DFT results

tetragonal SrHCl(001)/hexagonal MoSe2(0001) heterostructure, lattice match 2; r2SCAN+rVV10 with HSE06 band edges; valence offset (film less substrate) -1.57 eV; conduction offset (film less substrate) 2.07 eV
cubic ScPtSb(110)/cubic InAs(110) heterostructure; r2SCAN+rVV10 with HSE06 band edges; valence offset (film less substrate) 1.23 eV; conduction offset (film less substrate) 1.72 eV
cubic SiGe(110)/tetragonal Dy2O2Te(103) heterostructure; r2SCAN+rVV10 with HSE06 band edges (remark: 4f levels left out); valence offset (film less substrate) 0.988 eV; conduction offset (film less substrate) 0.329 eV
tetragonal ZnGeAs2(100)/cubic SrTiO3(110) heterostructure, lattice match 3; r2SCAN+rVV10 with HSE06 band edges; valence offset (film less substrate) 3.25 eV; conduction offset (film less substrate) 0.938 eV
P63/mmc MoSe2(0001) on P4/nmm TmOI(001); r2SCAN+rVV10 with HSE06 band edges (remark: 4f levels left out); valence offset (film less substrate) 1.33 eV; conduction offset (film less substrate) -1.28 eV
SiO2(100) (I-42d)/orthorhombic Sr2Nb2O7(010) heterostructure; r2SCAN+rVV10 with HSE06 band edges; valence offset (film less substrate) -0.828 eV; conduction offset (film less substrate) 2.95 eV
orthorhombic ScAlN2(100) [wurtzite (11-20)]/hexagonal InN(10-10) heterostructure; r2SCAN+rVV10 with HSE06 band edges; valence offset (film less substrate) -0.562 eV; conduction offset (film less substrate) 2.96 eV
skutterudite IrAs3(100)/cubic SrS(100) heterostructure; r2SCAN+rVV10 with HSE06 band edges; valence offset (film less substrate) 1.61 eV; conduction offset (film less substrate) -1.08 eV